DFT results

Formula; Symmetry; Case; Theory; Remark; Platinum-195 hyperfine interaction principal value of least magnitude [MHz]; ¹⁹⁵Pt hyperfine A-tensor eigenvalue of intermediate magnitude [MHz]; Platinum-195 hyperfine interaction principal value of largest magnitude [MHz]; Core-polarization part of the isotropic ¹⁹⁵Pt hyperfine coupling [MHz]
Si; -; Pt at a substitutional site (PtSi), charge +1, spin 1/2, about C3v symmetry, nucleus: Pt with 4 Si at 2.36 to 2.37 Å, part of the defect, 2.37 Å from the atom with the most spin; hybrid DFT (HSE06); "transition-metal guests' couplings missed their lab check; much of the isotropic part may be the PAW potential's error; the orbital term is left out, and may be large"; 315; -556; -556; -65.2
beta-Si3N4; P63/m; substitutional Pt impurity at the Si site (PtSi), charge -3, spin 1/2, about C1 symmetry, nucleus: Pt with 4 N at 2.00 to 2.28 Å and 1 Si at 2.30 Å, part of the defect and with the most spin; hybrid DFT (HSE06); "transition-metal guests' couplings missed their lab check; much of the isotropic part may be the PAW potential's error; the orbital term is left out, and may be large"; 1777; 1985; 2653; -818
monoclinic ZnGaInO4; P2/m; substitutional Pt impurity at the Ga site (PtGa), Ga and Zn ordered in rows, charge +2, spin 1/2, about C1 symmetry, nucleus: Pt with 5 O at 1.85 to 2.03 Å, part of the defect and with the most spin; hybrid DFT (HSE06); "transition-metal guests' couplings missed their lab check; much of the isotropic part may be the PAW potential's error; the orbital term is left out, and may be large"; -596; -836; -1482; -916